Computed values

[r2SCAN on r2SCAN+rVV10 geometries] Mg substituting for Al at the 180° domain wall on (21-30) in wurtzite AlN, IDB*-type domain wall, kink period 2½ cells, stepping by propagation of existing kinks, biaxially strained +2% normal to the polar direction, charge -1, one defect for every 82 Å² of wall (remark: not checked against measurements): pristine-wall migration barrier for the same area of wall = 0.843 eV
[r2SCAN on r2SCAN+rVV10 geometries] yttrium replacing hafnium paired with a vacancy of oxygen at the 180-degree domain wall on (010) in polar orthorhombic (Pca21) HfO2, with the tetragonal pattern reversed and the polar layers in register, which is locally Pbca, charge +1, defect at (0, 0, 0) and (0.25, -0.25, -0.25) of the non-polar parent's cell, 3-fold O site, one defect per 53 Å² of wall, wall moving with oxygen staying in its cation tetrahedron (remark: not checked against measurements): pristine-wall migration barrier for the same area of wall = 2.063 eV
[r2SCAN+rVV10] Ti substituting for Al at the 180° domain wall on (10-10) in wurtzite AlN, inversion domain boundary of zigzag IDB* type, charge state +1, wall area per defect 93 Å², wall advancing as a flat plane (remark: not checked against measurements): pristine-wall migration barrier for the same area of wall = 3.109 eV
[LDA on r2SCAN+rVV10 geometries] vacant N site at the (21-30)-oriented 180° domain wall in w-GaN, array of kinks spaced 2.5 cells apart on an IDB*, wall moves as the kinks move, defect of charge +1, wall area 87 Å²/defect (remark: not checked against measurements): pristine-wall migration barrier for the same area of wall = 1.146 eV
[PBEsol on r2SCAN+rVV10 geometries] La in place of Hf at the 180° domain wall on (010) in polar orthorhombic (Pca21) Hf0.5Zr0.5O2, with the tetragonal pattern kept and the polar layers in register, cations ordered in planes that alternate along c, at -2% biaxial strain across the polar axis, charge -1, defect at (0, 0, 0) of the non-polar parent's cell, one defect per 53 Å² of wall, wall moving with oxygen staying in its cation tetrahedron (remark: not checked against measurements): pristine-wall migration barrier for the same area of wall = 0.130 eV
[HSE06 on r2SCAN+rVV10 geometries] W_Ti at the 180° (100) domain wall in tetragonal BaTiO3, SrTiO3-clamped a and b axes, net charge +2 on the defect, crystal coordinates (0.5, 0.5, 0.5) in the non-polar parent cell, defect density on the wall 1 per 65 Å², wall moving as a whole flat front (remark: not checked against measurements; may not be converged with the cell's length): pristine-wall migration barrier for the same area of wall = 0.413 eV
[HSE06 on r2SCAN+rVV10 geometries] tin substituted for niobium at the 180° domain wall on the (11-20) plane of LiNbO3 (space group R3c), on the Y wall with the defect in charge state -1 at (0, 0, 0) of the paraelectric parent's rhombohedral cell, one defect every 82 Å² of wall (remark: not checked against measurements): pristine-wall migration barrier for the same area of wall = 0.219 eV
[HSE06 on r2SCAN+rVV10 geometries] a vacancy of O at the 180° domain wall on (010) in polar orthorhombic (Pca21) HfO2, with the tetragonal pattern reversed and the polar layers in register, which is locally Pbca, charge +2, defect at (0.25, 0.75, 0.25) of the non-polar parent's cell, 3-fold O site, one defect per 53 Å² of wall, wall moving with oxygen crossing the cation plane (remark: not checked against measurements): pristine-wall migration barrier for the same area of wall = 0.930 eV
[PBEsol on r2SCAN+rVV10 geometries] Zr in place of Nb at the 180° domain wall on (11-20) in R3c LiNbO3, the Y wall, charge -1, defect at (0, 0, 0) of the non-polar parent's rhombohedral cell, one defect per 82 Å² of wall (remark: not checked against measurements): pristine-wall migration barrier for the same area of wall = 0.172 eV
[LDA on r2SCAN+rVV10 geometries] Al impurity replacing Hf at the 180° DW on (010) in the polar o-phase (Pca2_1) of Hf0.5Zr0.5O2, Pbca-type DW (tetragonal-mode reversal, no polar-layer shift), alternating (001) cation planes, charge state -1, defect site (0, 0, 0) of the nonpolar parent, 53 Å² of DW per defect, DW migration with O crossing the cation plane (remark: not checked against measurements): pristine-wall migration barrier for the same area of wall = 0.766 eV
[HSE06 on r2SCAN+rVV10 geometries] F impurity replacing O at the 180° DW on (010) in the polar o-phase (Pca2_1) of Hf0.5Zr0.5O2, X2^- mode keeps its sign across the DW, polar layers unshifted, [001] layered cation ordering, q = +1, O_3c site at (0.25, 0.75, 0.25) in the nonpolar reference cell, 1 defect/53 Å² of DW, DW motion by O shifts inside the cation tetrahedra (remark: not checked against measurements): pristine-wall migration barrier for the same area of wall = 0.145 eV
[r2SCAN+rVV10] Y impurity replacing Zr at the 180° DW on (100) in the polar o-phase (Pca2_1) of ZrO2, wall without tetragonal-mode reversal or polar-layer shift, moving with O kept inside its cation tetrahedron, one q = -1 defect per 51 Å² of wall, located at (0, 0, 0) in the non-polar parent cell (remark: not checked against measurements; depends on the cell's width): pristine-wall migration barrier for the same area of wall = 0.171 eV
[r2SCAN+rVV10] O substituting for N at the 180° domain wall on (10-10) in wurtzite AlN, IDB* (zigzag), biaxial (0001) strain of -2%, defect charge state +1, areal density on the wall 1/(92 Å²), wall motion with no bowing or kinks allowed (remark: not checked against measurements): pristine-wall migration barrier for the same area of wall = 3.814 eV
[PBEsol on r2SCAN+rVV10 geometries] proton bonded to O at the 180° domain wall on (100) in polar orthorhombic (Pca2₁) Hf0.5Zr0.5O2, with the tetragonal pattern reversed and the polar layers in register, cations ordered in planes that alternate along c, charge +1, defect at (0.25, 0.25, 0.25) of the non-polar parent's cell, 4-fold O site, one defect per 51 Å² of wall, wall moving with oxygen crossing the cation plane (remark: not checked against measurements): pristine-wall migration barrier for the same area of wall = 0.116 eV
[r2SCAN on r2SCAN+rVV10 geometries] Gd impurity replacing Hf at the 180° DW on (100) in the polar o-phase (Pca2_1) of Hf0.5Zr0.5O2, wall propagation with O ions staying in their original cation tetrahedra, tetragonal pattern conserved, in-register polar layers, layer-by-layer cation alternation along the c axis, defect in charge state -1 at (0, 0, 0) of the nonpolar parent phase's cell, 1 defect per 51 Å² of domain wall (remark: not checked against measurements; depends on the cell's width): pristine-wall migration barrier for the same area of wall = 0.292 eV
[PBEsol on r2SCAN+rVV10 geometries] Hf impurity replacing Zr at the 180° DW on (100) in the polar o-phase (Pca2_1) of Hf0.5Zr0.5O2, wall propagation with O ions staying in their original cation tetrahedra, tetragonal pattern conserved, in-register polar layers, layer-by-layer cation alternation along the c axis, defect in charge state 0 at (0.5, 0, 0.5) of the nonpolar parent phase's cell, 1 defect per 51 Å² of domain wall (remark: not checked against measurements; depends on the cell's width): pristine-wall migration barrier for the same area of wall = 0.294 eV
[PBEsol on r2SCAN+rVV10 geometries] Ta substituting for Al at the 180° domain wall on (10-10) in wurtzite AlN, inversion domain boundary of zigzag IDB* type, charge state +2, wall area per defect 93 Å², wall advancing as a flat plane (remark: not checked against measurements): pristine-wall migration barrier for the same area of wall = 2.868 eV
[HSE06 on r2SCAN+rVV10 geometries] interstitial Li at the 180° domain wall on (010) in polar orthorhombic (Pca21) Hf0.5Zr0.5O2, Pbca-type DW (tetragonal-mode reversal, no polar-layer shift), alternating (001) cation planes, charge state +1, defect site (0, 0, 0.5) of the nonpolar parent, 53 Å² of DW per defect, DW migration with O crossing the cation plane (remark: not checked against measurements): pristine-wall migration barrier for the same area of wall = 0.849 eV
[PBEsol on r2SCAN+rVV10 geometries] N_O at the 180° (100) domain wall in tetragonal PbTiO3, SrTiO3-clamped a and b axes, net charge -1 on the defect, crystal coordinates (0.5, 0.5, 0) in the non-polar parent cell, defect density on the wall 1 per 65 Å², wall moving as a whole flat front (remark: not checked against measurements): pristine-wall migration barrier for the same area of wall = 0.317 eV
[LDA on r2SCAN+rVV10 geometries] proton bound to O at the 180° domain wall on (100) in tetragonal PbTiO3, SrTiO3-clamped a and b axes, net charge +1 on the defect, crystal coordinates (0, 0.5, 0.5) in the non-polar parent cell, defect density on the wall 1 per 65 Å², wall moving as a whole flat front (remark: not checked against measurements; may not be converged with the cell's length): pristine-wall migration barrier for the same area of wall = 0.360 eV
[HSE06 on r2SCAN+rVV10 geometries] Nb substituting for Ga at the 180° domain wall on (21-30) in wurtzite GaN, array of kinks spaced 2.5 cells apart on an IDB*, wall moves as the kinks move, defect of charge +2, wall area 87 Å²/defect (remark: not checked against measurements): pristine-wall migration barrier for the same area of wall = 1.137 eV
[r2SCAN on r2SCAN+rVV10 geometries] Sc impurity replacing Zr at the 180° DW on (010) in the polar o-phase (Pca2_1) of ZrO2, wall without tetragonal-mode reversal or polar-layer shift, moving with O kept inside its cation tetrahedron, one q = -1 defect per 54 Å² of wall, located at (0, 0, 0) in the non-polar parent cell (remark: not checked against measurements): pristine-wall migration barrier for the same area of wall = 0.056 eV
[r2SCAN on r2SCAN+rVV10 geometries] Al in place of Hf paired with a vacancy of O at the 180° domain wall on (100) in polar orthorhombic (Pca21) HfO2, with the tetragonal pattern kept and the polar layers in register, charge +1, defect at (0, 0, 0) and (0.25, -0.25, -0.25) of the non-polar parent's cell, 3-fold O site, one defect per 51 Å² of wall, wall moving with oxygen staying in its cation tetrahedron (remark: not checked against measurements; depends on the cell's width): pristine-wall migration barrier for the same area of wall = 0.321 eV
[PBEsol on r2SCAN+rVV10 geometries] Si impurity replacing Hf at the 180° DW on (010) in the polar o-phase (Pca2_1) of Hf0.5Zr0.5O2, wall propagation with O ions staying in their original cation tetrahedra, tetragonal pattern conserved, in-register polar layers, layer-by-layer cation alternation along the c axis, defect in charge state 0 at (0, 0, 0) of the nonpolar parent phase's cell, 1 defect per 53 Å² of domain wall (remark: not checked against measurements): pristine-wall migration barrier for the same area of wall = 0.127 eV